Ba2SnO4(001) on BaCu2Se2(100) was studied in r2SCAN+rVV10, where its interface separation energy equals 1.06 J/m², its shortest interatomic distance across the interface equals 1.83 Å and its interface dipole potential equals -2.36 eV.
Cr2AlC(10-10) on rhombohedral BaTiO3(11-20) was studied in r2SCAN+rVV10 (remark: this method failed a lab check: work of separation), where its interface separation energy equals 1.08 J/m².